Simulation summary

Compound & Space group & Case & Functional & Total magnetic moment per atom [Bohr magnetons per atom] \\
\hline
FeBiI & Pmn2$_1$ & (100) facet, 7.5 Å slab & PBEsol & 0.5 \\